Simulation summary

Crystal; Space group; Case; Functional; Remark; Result; measured
Cs2H6GeO6; No. 148; -; r²SCAN; -; "lowest zone-centre optic mode frequency (negative when imaginary) 59.68 cm⁻¹; direction-averaged optical dielectric constant 2.564; polarization-averaged long-wavelength refractive index 1.601; double refraction (ne − no) 0.014"; -
Mn2Fe2PdCo; No. 10; -; optPBE-vdW; -; V/N 13.0 Å³ per atom; -
SmNi2P2; Fmmm; +3% biaxial strain in the (001) plane; GGA-PBEsol; -; "d_max from Ni to its first coordination shell 2.285 Å; ε⊥ (normal to the (001) plane) -2.429 %"; -
Cu2CdSnS2Se2; C2; -; r²SCAN; -; frequency of the highest optical mode at Γ in the computed cell 324.3 cm⁻¹; -
ordered TaW0.5Mo0.5As2; No. 38; -; GGA-PBEsol; -; ρ(300 K) 18.4 micro-ohm cm; -
ordered Zr0.5Ti0.5Se2; No. 2; -; r²SCAN; doubtful: the cell and its end members may not have kept one structure; ZrSe2–TiSe2 mixing energy (P21/m endmembers as reference) 21.52 meV per atom; -
AuCdGaTe3; No. 8; -; r²SCAN; -; lowest zone-centre optic mode frequency (negative when imaginary) 20.64 cm⁻¹; -
YSc2In3; P4/mmm; -; GGA-PBEsol; -; compression modulus 70 GPa; -
Ba2GaNbO6; Fm-3m; -; r²SCAN; doubtful; me* 1.72 m0; -
Cs2NiF5; P4/mmm; -1.2% uniaxial strain along [001]; GGA-PBEsol; -; V/N 20.3 Å³ per atom; -
NiIn2; No. 225; -; SevenNet-0 (machine-learned potential); -; ΔHf -0.15 eV atom⁻¹; -
AuCoS2; R-3m; -; r²SCAN; -; compression modulus 117 GPa; -
Co; Pm-3n; -; r²SCAN+rVV10; -; net magnetization 1.85 μB per atom; Co (P63/mmc): saturation moment per atom = 1.71 μB (298 K)
ordered K0.5Na1.5O; No. 115; -; r²SCAN; -; "crystal density 2.442 g/cm^3; average nearest-neighbor distance 2.469 Å; unit-cell parameter a 4.069 Å; c lattice constant 5.753 Å; ⟨dNN⟩ (O site, 8-fold coordination) 2.493 Å"; -
ScIrCoAl; No. 119; -; HSE; -; V/N 14.0 Å³ per atom; -
PtCuAl; No. 164; -; rVV10; -; density of states within about 0.2 eV of the Fermi energy 0.311 states/eV per atom; -
LaIrGa5; P4/mmm; -; HSE03; -; "density of states within about 0.2 eV of the Fermi energy 0.292 states/eV per atom; modulus of rigidity (Hill average) 57.85 GPa; modulus of elasticity (Hill average) 143.2 GPa; C11 184.6 GPa; C12 35.88 GPa; C13 51.74 GPa"; -
MnS2; No. 166; biaxially strained by +1.2% in the (0001) plane; r²SCAN+rVV10; -; net magnetization 1.00 μB per atom; -
PdMnO2; R-3m; -; GGA-PBEsol; doubtful; V/N 10.4 Å³ per atom; -
ZrAg2Au; No. 139; -; MACE-MPA-0 (machine-learned potential); -; "modulus of rigidity (Hill average) 31.62 GPa; modulus of elasticity (Hill average) 86.85 GPa; C11 140.9 GPa; C12 99.82 GPa; C13 102.5 GPa; C33 135.2 GPa"; -
ordered Sr2OI0.5Br1.5; No. 8; -; GGA-PBEsol; -; "modulus of rigidity (Hill average) 10.08 GPa; modulus of elasticity (Hill average) 27.46 GPa; frequency of the highest optical mode at Γ in the computed cell 463.7 cm⁻¹; Sr2OI2–Sr2OBr2 mixing energy (Ibam endmembers as reference) 7.328 meV per atom; isotropic Poisson ratio (VRH) 0.362; longitudinal wave speed cL in a polycrystal 3.215 km/s"; -
CdZrCu4; F-43m; -; HSE; -; lowest zone-centre optic mode frequency (negative when imaginary) 109.5 cm⁻¹; -
Si; C2/m; -; r²SCAN; -; "smallest first-neighbour distance of silicon 2.315 Å; d_max from Si to its first coordination shell 2.414 Å"; -
TaFe2Ga; No. 225; -; MACE-MPA-0 (machine-learned potential); -; V/N 13.2 Å³ per atom; -
W3Rh5; Amm2; at 1.5 GPa; PET-OMat-S (machine-learned potential); -; lowest zone-centre optic mode frequency (negative when imaginary) 96.28 cm⁻¹; -
ordered AlP0.25As0.75; No. 160; biaxially strained by +2% in the (0001) plane; mBJ; -; theoretical lowest direct bandgap 2.453 eV; -
ordered AlP0.5As0.25Sb0.25; No. 156; lattice fixed to that of Ga4P2AsSb; HSE; -; theoretical lowest direct bandgap 1.165 eV; -
Cu2CdTiS4; I-42m; -1.5% uniaxial strain along [100], other dimensions held; r²SCAN; doubtful; "direction-averaged optical dielectric constant 9.657; polarization-averaged long-wavelength refractive index 3.107"; -
CaMnBr6; C2; -; r²SCAN+rVV10; -; net magnetization 0.38 μB per atom; -
ZnTiN2; No. 156; -; r²SCAN; -; V/N 10.6 Å³ per atom; -
PtGeS2Se; No. 12; -; rVV10; -; me* 0.41 m0; -
As3PTe6; No. 6; -; rVV10; -; ΔHf 0.04 eV atom⁻¹; -